r²SCAN+U run on Y2Mo1.25Ti0.75O7 in I41/a, no. 88, random solid solution finished: mean magnitude of ms(Mo) inside atomic spheres = 1.12 μ_B
DFT-HSE06 run on (110) TiNa2Cl4 surface in Pbam, no. 55, outermost layer Na, subsurface Cl, from the bulk band edges finished: E_vac − E_CBM = 1.46 eV
DFT-r2SCAN run on (33-1) ZnMg2S3 surface in Cc, no. 9, outermost layer ZnMg2S3, subsurface ZnMg2S3, from the bulk band edges finished: E_vac − E_CBM = 3.05 eV
DFT-r2SCAN run on (010) Al3Pd5 surface in Pbam, no. 55, outermost layer Pd, subsurface Al finished: electron work function = 4.38 eV
r²SCAN with HSE06 band edges run on gahnite (zinc aluminate), substitutional nitrogen impurity at the oxygen site (NO), in the growth environment that most promotes this defect finished: defect formation energy at the valence band maximum (q = +3) = 1.28 eV, defect formation energy at the valence band maximum (q = +2) = 1.15 eV, defect formation energy at the valence band maximum (q = +1) = 1.75 eV, defect formation energy at the valence band maximum (q = 0) = 2.99 eV, defect formation energy at the valence band maximum (q = -1) = 5.34 eV
PBE0 run on bixbyite yttrium oxide, yttrium–oxygen divacancy (VY–VO) (remark: the host may rearrange around v_O–v_Y(+3); the host may rearrange around v_O–v_Y(+2)) finished: (3+/2+) thermodynamic transition level above the valence band edge = 0.89 eV
DFT-r2SCAN run on (10-10) SnPdEr surface in P-62m, no. 189, outermost layer a half-occupied layer of SnPdEr, subsurface Sn finished: electron work function = 4.06 eV
r²SCAN with HSE06 band edges run on anatase titanium dioxide, zinc at an interstitial site (Zn(i)), in the growth environment that most promotes this defect (remark: further charges may be stable) finished: defect formation energy at the valence band maximum (q = +2) = -5.54 eV, defect formation energy at the valence band maximum (q = +1) = -1.91 eV, defect formation energy at the valence band maximum (q = 0) = 1.72 eV
DFT-HSE06 run on Sr3B2S6 in C2/c, no. 15, boron self-interstitial (B(i)) finished: (3+/2+) thermodynamic transition level below the conduction band edge = 2.83 eV, (−/2−) thermodynamic transition level below the conduction band edge = 0.16 eV
DFT-r2SCAN run on NbHf4C4 in I4/m, no. 87 finished: volume = 13.6 Å³/atom
DFT-r2SCAN run on Ta0.75Nb1.25O5 in C2/c, random alloy finished: volume = 12.0 Å³/atom
DFT-HSE06 run on rutile germanium dioxide, oxygen divacancy (VO–VO) (remark: at or just beyond a band edge in HSE06) finished: (0/2−) thermodynamic transition level above the valence band edge = 4.00 eV, (0/2−) thermodynamic transition level below the conduction band edge = -0.27 eV
DFT-HSE06 run on Al4CaS7 in Pmn21, no. 31, hydrogen at an interstitial site (H(i)) finished: (+/−) thermodynamic transition level above the valence band edge = 2.48 eV, (+/−) thermodynamic transition level below the conduction band edge = 2.04 eV
DFT-HSE06 run on garnet YAG, interstitial palladium (Pd(i)) diffusion, +2 charge state finished: barrier to long-range migration in three dimensions = 0.97 eV
DFT-r2SCAN run on (001) SnCa3S4 surface in P4/mmm, no. 123, outermost layer CaS, subsurface CaS and CaS, from the bulk band edges finished: ionization potential (IP) = 2.93 eV
r²SCAN with HSE06 band edges run on AlGaCu2Se2S2 in C2, no. 5, aluminum vacancy (VAl) (remark: further charges may be stable) finished: no. of unpaired electrons for defect charge 0 = 1, no. of unpaired electrons for defect charge -1 = 2, no. of unpaired electrons for defect charge -3 = 0.00
r²SCAN with HSE06 band edges run on CaCrO4 in I41/amd, C on O's site, in the growth that favours it most (remark: further charges may be stable) finished: defect formation energy at the valence band maximum (q = +2) = 2.96 eV, defect formation energy at the valence band maximum (q = +1) = 4.74 eV, defect formation energy at the valence band maximum (q = -2) = 16.16 eV
r²SCAN with HSE06 band edges run on AuSbO3 in C2/m, no. 12, oxygen self-interstitial (O(i)), host decomposition products as atomic reservoirs (remark: further charges may be stable; The perfect crystal gains by a distortion that a defect or a carrier set off in another calculation, so it is probably unstable at 0 K, and these numbers are for the undistorted form) finished: defect formation energy at the valence band maximum (q = 0) = 1.86 eV
DFT-r2SCAN run on MoBe12 in I4/mmm, (110) surface, ending in half a plane of Be over 2 Be and 2 Be finished: tensile surface stress τ averaged over in-plane directions = 2.3 N/m
DFT-r2SCAN run on (001) post-perovskite calcium iridate surface, outermost layer CaO, subsurface O finished: electron work function = 3.17 eV
r²SCAN+U run on Lu0.125Y0.875VO3 in Pnma, no. 62, random solid solution finished: ΔEf = -3.28 eV per atom
DD-RSH-CAM run on defect chalcopyrite HgAl2Se4 in I-4, Si on Al's site, site 2c at 0 0.5 0.25 finished: (+/0) thermodynamic transition level above the valence band edge = 2.88 eV, donor ionization energy (+/0) = 0.02 eV
r²SCAN+rVV10 with HSE06 band edges run on Sr6SeS5 in C2/m, no. 12, substitutional nitrogen impurity at the sulfur site (NS), Wyckoff position 4h (0, 0.17, 0.5) finished: ZPL position for hole capture by a center of charge -1 = 1.70 eV, lattice reorganization energy λ (h⁺ capture, initial q = -1) = 0.72 eV, mean phonon energy ħω for hole capture at q = -1 = 21 meV, HR factor S, lower limit (h⁺ capture, charge state -1) = 33.8, classical barrier for nonradiative hole capture in charge state -1 = 0.33 eV, emission maximum assuming radiative hole capture by a center of charge -1 = 0.98 eV
DFT-r2SCAN run on magnesium niobate (MgNb2O6) in Pbcn, no. 60, (110) surface plane, outermost layer O, subsurface O and MgNb finished: outward displacement of the outermost O atoms relative to the slab centre = 0.05 Å
PBE0 run on monoclinic HfO2 in P21/c, Ca on Hf's site next to Zr on Hf's site (remark: the host may rearrange around Ca_Hf–Zr_Hf(0)) finished: (0/2−) thermodynamic transition level above the valence band edge = 1.59 eV
DFT-r2SCAN run on HZO (HfZrO4) in Cmmm, no. 65, (110) surface plane, outermost layer O, subsurface Hf, from the bulk band edges finished: ionization potential (IP) = 7.94 eV
DFT-r2SCAN run on Fe0.25Rh0.75Ga3 in P42/mnm, no. 136, random solid solution finished: mean magnitude of ms(Fe) inside atomic spheres = 1.12 μ_B
DFT-r2SCAN run on TmBCO (Ba2TmCu3O7) in Pmmm, no. 47, (001) surface plane, outermost layer Cu, subsurface 2 O finished: electron work function = 5.62 eV
DFT-r2SCAN run on (001) Zr5Si2Te surface in I4/mcm, no. 140, outermost layer a half-occupied layer of Te, subsurface 2 Zr finished: specific surface energy = 1.29 J m-2
r²SCAN+rVV10 with HSE06 band edges run on AlInTe3 in Cc, no. 9, aluminum vacancy (VAl), in the growth environment that most promotes this defect finished: ΔHf (EF = E_VBM + Eg/2) = 1.05 eV
DFT-r2SCAN run on (001) ZnPtIr2Mg2Y3 surface in Amm2, no. 38, outermost layer 2 Mg, subsurface Ir2Pt finished: electron work function = 3.59 eV
DFT-HSE06 run on In2Ag2SeS3 in C2, no. 5, silver-on-indium antisite defect (AgIn) finished: (−/2−) thermodynamic transition level above the valence band edge = 0.90 eV, (−/2−) thermodynamic transition level below the conduction band edge = 0.44 eV